Calculated properties

Crystal & Space group & Case & expt. & Theory & Result \\
\hline
trigonal CaMg$_2$AsSb & P3m1 & neutral antisite Ca on the Mg sublattice (4-fold site), supercell size: 45 atoms & - & TM & theoretical maximum bandgap in the neighbourhood of the Fermi energy 1.062 eV; theoretical electronic gap between occupied and empty levels 1.062 eV \\
monoclinic Mg$_2$Zn$_4$Se$_3$Te$_3$ & Cm & - & - & DSH & theoretical maximum bandgap in the neighbourhood of the Fermi energy 2.708 eV; theoretical electronic gap between occupied and empty levels 2.708 eV \\
triclinic Na$_2$B$_2$Se$_7$ & P$\bar{1}$ & K replacing Na, on 1 of 8 sublattice sites & - & EV93 & theoretical maximum bandgap in the neighbourhood of the Fermi energy 1.859 eV; theoretical electronic gap between occupied and empty levels 1.859 eV \\
wurtzite carborundum & - & Ir replacing Si, x_Ir = 6.25% & undoped SiC (2H, P63mc): band gap 3.3 eV & HSE06 hybrid DFT & theoretical maximum bandgap in the neighbourhood of the Fermi energy 1.134 eV; theoretical electronic gap between occupied and empty levels 0.761 eV; net spin magnetization integrated over the cell 1 μB; highest spin moment of any atom 0.295 μB \\